First-principles data

According to r2SCAN+rVV10, the band of the Si-H stretch of SiH bonded to three Si (2 modes per cell) beside the reacting site before the step Ge2H6(g) → GeH3* + GeH3* (at two bonded surface atoms (bare Ge and bare Ge)) on otherwise H-terminated Si(110) (computational cell 1.3 nm² in area) has a harmonic wavenumber (intensity-weighted mean) of 2141 cm-1, an anharmonic wavenumber (Morse estimate) of 2061 cm-1 and a harmonic wavenumber with D in place of H of 1539 cm-1. At the rev-vdW-DF2 level, the band of the O-H stretch of weakly hydrogen-bonded OH bonded to Si (3 modes per cell) at the reacting site after the step O-MoCl4* + BEt3 → O-MoEtCl3* + BEt2Cl (earlier: MoCl5 binds at O-H and loses Cl as HCl) on low-cristobalite SiO<sub>2</sub>(101) (single-silanol coverage: 4.9 nm⁻²) (computational cell 1.6 nm² in area) (remark: such values missed their lab check in r2SCAN+rVV10; the product may have lower forms) shows a harmonic wavenumber (intensity-weighted mean) of 3614 cm-1. At the RPBE at r2SCAN's lattice level, N on C's site next to interstitial H in 3C-SiC (F-43m) (3C polytype, charge 0, C2v symmetry, local vibrational mode: the 2nd highest of 4) shows a harmonic wavenumber of 1424 cm-1. At the DFT-PBEsol level, the band of the Ga-O stretch of OH bonded to Ga (one mode per cell) at the reacting site after the step O-SiH2(NHtBu)* + H2O → O-SiH2(OH)* + tBuNH2 (earlier: SiH2(NHtBu)2 binds at O-H and loses NHtBu as tBuNH2) on amorphous InGaZnO<sub>4</sub> with 6.9 OH/nm² (computational cell 1.2 nm² in area) (remark: such values missed their lab check in r2SCAN+rVV10; one small patch, and a learned potential made the glass; the product may have lower forms) shows a harmonic wavenumber of 599 cm-1.